Computed values

Cu-Al compound CuAl (Pmmn) by r2SCAN → field gradient Vzz (Cu) -0.44 ×10²¹ V/m², field gradient's asymmetry (Cu) 0.26, quadrupole coupling size (Cu) 2.34 MHz, highest NQR line (Cu) 1.18 MHz, field gradient Vzz (Al) -1.10 ×10²¹ V/m², field gradient's asymmetry (Al) 0.53
Sc-Au-Zn compound Sc3Au2Zn (P-3m1) by r2SCAN → electrons per atom (filled shells, Sc 3d) 2.0, band centre from the Fermi level (filled shells, Sc 3d) -2.19 eV, electrons per atom (filled shells, Au 5d) 9.6, band centre from the Fermi level (filled shells, Au 5d) -5.29 eV, electrons per atom (filled shells, Zn 3d) 9.9, band centre from the Fermi level (filled shells, Zn 3d) -7.40 eV